Within r²SCAN+rVV10, a free-standing Hf0.5Zr0.5O2 slab (parent phase: polar orthorhombic Pca21, orientation: (100), cation layers: 6) (polar axis c, Hf and Zr in alternate planes, 1×2 cell, bare, doped with 1 N for O and 1 F for O per 51 Å² cell, dopants in the outermost cation layer at the face with the lower vacuum level before doping) (remark: not checked against measurements; the doped film is only metastable) is found to have a solution energy (taking up HF and NH3 and giving off H2O) of 1.144 eV per N and a change on doping in the vacuum-level step (face with the higher vacuum level before doping minus face with the lower vacuum level before doping) of 0.39 eV.